DFT results

r2SCAN-L predicts that a neutral v_{Ni} center in TaNiGe (P-62m) (27-atom cell, from the pure elements) (remark: doubtful: it includes the strain energy of another functional's geometry) has a defect formation enthalpy ΔHf of 1.01 eV.
MS2 predicts that a neutral Rh_{Ni} center in RhPtNi2Ge2 (P4mm) (24-atom cell, from the pure elements) (remark: doubtful: it includes the strain energy of another functional's geometry) has a defect formation enthalpy ΔHf of 0.22 eV.
TM gives a neutral Sn_{Si} center (site 4 of 5) in Sn7Si5 (Pm) (24-atom cell, Si-rich) (remark: doubtful: it includes the strain energy of another functional's geometry) a defect formation enthalpy ΔHf of -0.47 eV.
PBEsol predicts that a neutral Mn-on-W antisite in Ti5WMn4 (P4/mmm) (40-atom cell, from the pure elements) (remark: doubtful) has a defect formation enthalpy ΔHf of -0.33 eV.
MACE-MPA-0 (machine-learned potential) gives a neutral v_{Ir} center in IrCuO4 (I4_1md) (24-atom cell, from the pure elements) a defect formation enthalpy ΔHf of 5.99 eV.
PBEsol gives a neutral v_{Sn} center (site 1 of 2) in TiSn2Pt2Se10 (P3m1) (45-atom cell, from the pure elements) (remark: doubtful: it includes the strain energy of another functional's geometry) a defect formation enthalpy ΔHf of 2.48 eV.
r2SCAN gives a neutral v_{Al} center (site 1 of 3) in Sr2CaAl9 (R-3m) (48-atom cell, from the pure elements) (remark: doubtful) a defect formation enthalpy ΔHf of 1.07 eV.
r2SCAN predicts that a neutral vanadium-on-palladium antisite in Ti3VPdSi3 (Pm) (32-atom cell, from the pure elements) has a defect formation enthalpy ΔHf of 0.02 eV.
PET-MAD-S 1.6 (machine-learned potential) gives a neutral Al vacancy (site 2 of 2) in Ti2NbRu6Al3 (C2/m) (24-atom cell, from the pure elements) a defect formation enthalpy ΔHf of 5.13 eV.
HSE06 predicts that a neutral v_{Zn} center in ScPtZn (Cmcm) (36-atom cell, from the pure elements) (remark: doubtful: it includes the strain energy of another functional's geometry) has a defect formation enthalpy ΔHf of 1.55 eV.
HSE06 predicts that a neutral Al-on-Y antisite (next to 16 Al) in Y2CuAl7 (P4mm) (30-atom cell, from the pure elements) (remark: doubtful: it includes the strain energy of another functional's geometry) has a defect formation enthalpy ΔHf of 3.10 eV.
HSE06 gives a neutral Sb_{As} center (site 1 of 2) in Ga6PAs2Sb3 (P3m1) (36-atom cell, from the pure elements) (remark: doubtful: it includes the strain energy of another functional's geometry) a defect formation enthalpy ΔHf of 0.34 eV.
rVV10 gives a neutral Br_{Pu} center in PuBr3 (Cmcm) (24-atom cell, Br-rich) a defect formation enthalpy ΔHf of -1.00 eV.
r2SCAN predicts that a neutral Pt_{In} center in Pt9In2Bi (P4/mmm) (24-atom cell, from the pure elements) has a defect formation enthalpy ΔHf of 2.39 eV.
r2SCAN gives a neutral Cs vacancy (4-fold site) in Cs3OsO4 (I4/mmm) (32-atom cell, from the pure elements) (remark: doubtful: the cells may differ in a second way, such as a distortion that only some of them made, so their differences needn't come from the stated change) a defect formation enthalpy ΔHf of 1.07 eV.
r2SCAN gives a neutral v_{Hf} center (site 1 of 2) in Hf3PtSe8 (C2/m) (36-atom cell, from the pure elements) (remark: doubtful: it includes the strain energy of another functional's geometry) a defect formation enthalpy ΔHf of 6.87 eV.